Computed values

ScNbRuRh [F-43m], (110) surface, 11.2 Å film | DFT (PBEsol) | specific surface energy: 1.91 J/m^2
Ba2Ag2SeTeF2 [P4mm, #99], neutral H at an interstitial site, 32-atom supercell | DFT-LDA | theoretical ε(lowest unoccupied) − ε(highest occupied): 0.070 eV
Hf3Ti2In, (010) slab, thickness ≈ 13 Å, indexed as {110} in the underlying tetragonal cell | DFT (PBEsol) | a: 4.193 Å | unit-cell edge length b: 4.283 Å | average nearest-neighbor distance: 2.945 Å | separation of the outermost nuclei along the surface normal: 10.89 Å
TaCo2Ga [Fm-3m, #225], (110) surface, 6.2 Å slab | HSE06 hybrid DFT (remark: doubtful) | vacuum work function: 4.65 eV
Ag7Cu3 [Amm2, #38] | EAM (force field) (remark: without LO-TO splitting) | highest phonon wavenumber at q = 0 (without LO–TO splitting): 209 cm⁻¹
NiAu2Zn2, (001) film, about 11 Å thick (on the ordered crystal's own axes), with Cu for the outermost Zn | DFT-LDA | average DOS within approximately ±0.2 eV of the Fermi level: 0.392 states/eV per atom
YRuO4 [P21/c, #14], (001) surface, 7.2 Å slab | HSE06 hybrid DFT | VBM depth below vacuum: 5.03 eV
CuGaBr4 [I-4, #82], neutral Ga-on-Cu antisite, 30-atom simulation cell, with respect to the elemental phases | r2SCAN meta-GGA | E_form: 0.28 eV
Ba4MgAgSn4 [Cm, #8] | OFR2 (remark: doubtful: it includes the strain energy of another functional's geometry) | energy relative to the composition-weighted average of Ba2AgSn2 and Ba2MgSn2 in their C2/m forms: 3.465 meV per atom
Ba3Sn2BiO9 [P-3m1], neutral Bi-on-Sn antisite, 30-atom cell, from the pure elements | DFT (PBEsol) | E_form: 2.29 eV
CrAl4 [I4/m, #87], (101) surface, 12.1 Å slab | HISS (remark: doubtful: it includes the strain energy of another functional's geometry) | specific surface energy: 0.15 J/m^2
BaNi3 [P63/mmc, #194], (11-20) surface, 10.2 Å slab | HSE06 hybrid DFT (remark: doubtful: it includes the strain energy of another functional's geometry) | specific surface energy: 1.06 J/m^2
InAl2NP2 [I-4m2, #119], (100) surface, 3.7 Å slab | HISS | VBM depth below vacuum: 5.38 eV
W3VSe5Te3 [Pm] | r2SCAN+D3(BJ) | avg. distance from W to its 6 NNs: 2.604 Å
gamma′-TiCo3, Re atom occupying a Co lattice site, 16.7% Re-doped | r2SCAN+SOC | average DOS within approximately ±0.4 eV of the Fermi level: 0.956 states/eV per atom | M_tot per cell: 5.467 μ_B | max. atomic spin moment ms: 1.640 μ_B | max. abs. orbital moment on a single atom: 0.067 μ_B
ScPtGaAl [Cmc21], (110) surface, 11.5 Å film | r2SCAN meta-GGA | specific surface energy: 1.88 J/m^2